Crystal  Symmetry  Case  Functional  Remark  Result
Co7Pt3  C2/m  (100)-oriented surface, 12.8 Å film  GGA-PBEsol  -  mean density of states in a window of roughly ±0.2 eV centred on EF 1.172 states/eV per atom; spin polarization near the Fermi level -67.54 %; maximum site-projected spin moment 1.994 Bohr magnetons
Co3PtNi2  -  slab model of the (100) surface, about 11 Å thick (on the ordered crystal's own axes), with Cu for the outermost Ni  r²SCAN  -  mean density of states in a window of roughly ±0.2 eV centred on EF 0.908 states/eV per atom; spin polarization near the Fermi level -68.03 %; maximum site-projected spin moment 2.060 Bohr magnetons
SrFeB  P4/nmm  -  HSEsol  -  mean density of states in a window of roughly ±0.2 eV centred on EF 0.359 states/eV per atom; spin polarization near the Fermi level 9.79 %; maximum site-projected spin moment 1.418 Bohr magnetons
LaCoBN  P4/nmm  (100) surface, 12.9 Å film  DFT-LDA  -  mean density of states in a window of roughly ±0.2 eV centred on EF 0.306 states/eV per atom
Ag3Cu7  P4/mmm  (101)-oriented surface, 11.2 Å film  r²SCAN  -  mean density of states in a window of roughly ±0.2 eV centred on EF 0.256 states/eV per atom
SrCaGa2  Amm2  (010)-oriented surface, 4.1 Å film  GGA-PBEsol  doubtful  mean density of states in a window of roughly ±0.2 eV centred on EF 0.482 states/eV per atom
Pu2Pd2In  P4/mbm  -  DFT-LDA  not the ground state  mean density of states in a window of roughly ±0.2 eV centred on EF 3.627 states/eV per atom; spin polarization near the Fermi level 83.00 %; maximum site-projected spin moment 4.805 Bohr magnetons
Ca3Au2AgIn3  P-62m  (10-10) surface, 20.5 Å film  GGA-PBEsol  doubtful  mean density of states in a window of roughly ±0.2 eV centred on EF 0.479 states/eV per atom
Y2Cu2GeSn  P3m1  -  HSE  -  mean density of states in a window of roughly ±0.2 eV centred on EF 0.108 states/eV per atom
CuO2Br  R-3m  (11-20) surface, 9.4 Å film  r²SCAN  -  mean density of states in a window of roughly ±0.2 eV centred on EF 0.533 states/eV per atom; spin polarization near the Fermi level -13.03 %; maximum site-projected spin moment 0.669 Bohr magnetons
Sc2Cu2Bi  P4/mbm  -  HISS  -  mean density of states in a window of roughly ±0.2 eV centred on EF 0.229 states/eV per atom
Y5RuCu4  -  slab model of the (110) surface, about 7 Å thick, with Pd for the outermost Cu  r²SCAN  -  mean density of states in a window of roughly ±0.2 eV centred on EF 0.683 states/eV per atom
IrRh2In3  -  slab model of the (010) surface, about 13 Å thick ({110} on the underlying cubic axes)  HSE  -  mean density of states in a window of roughly ±0.2 eV centred on EF 0.382 states/eV per atom
FeIrGa  P-62m  -  DFT-LDA  -  mean density of states in a window of roughly ±0.2 eV centred on EF 0.616 states/eV per atom; spin polarization near the Fermi level -22.99 %; maximum site-projected spin moment 2.639 Bohr magnetons
MgYPdAg  F-43m  -  DFT-LDA  -  mean density of states in a window of roughly ±0.2 eV centred on EF 0.642 states/eV per atom; mean Fermi speed 5.965 10⁵ m/s
W5As4  I4/m  (110)-oriented surface, 6.8 Å film  GGA-PBEsol  -  mean density of states in a window of roughly ±0.2 eV centred on EF 0.781 states/eV per atom